crystal & symmetry & functional & bulk interlayer spacing [Å] & closest interlayer contact distance [Å] \\
\hline
HgNpCl5 & P-1 & r2SCAN+rVV10 & 5.27 & 3.02 \\
tantalum palladium telluride (TaPdTe$_{2}$) & P2$_{1}$/c, #14 & r2SCAN+rVV10 & 7.40 & 3.90 \\
copper nickel telluride (CuNiTe) & C2/m, #12 & r2SCAN+rVV10 & 7.56 & 3.85 \\
TaSe$_{3}$ (tantalum triselenide) & P2$_{1}$/m, #11 & r2SCAN+rVV10 & 9.50 & 3.37 \\
rubidium nitride (Rb$_{2}$N$_{3}$) & Fdd2, #43 & r2SCAN+rVV10 & 8.11 & 5.13 \\
SnSb$_{3}$Te$_{6}$ & Cm, #8 & r2SCAN+rVV10 & 10.38 & 3.84 \\
C$_{16}$H$_{12}$Ag$_{2}$N$_{8}$ & P$\bar{1}$, #2 & r2SCAN+rVV10 & 3.92 & 2.61 \\
intermetallic Ca$_{2}$LaIr & Amm2, #38 & r2SCAN+rVV10 & 8.02 & 3.96 \\
C17H17NO4Zn & C2 & r2SCAN+rVV10 & 16.38 & 2.25 \\
NdTe3 & Cmcm & r2SCAN+rVV10 & 13.13 & 4.33 \\
C$_{6}$H$_{6}$BrClKNO$_{3}$S & P2$_{1}$/c, #14 & r2SCAN+rVV10 & 15.26 & 2.64 \\
C17H11CoN3O4 & Pc & r2SCAN+rVV10 & 9.27 & 2.33 \\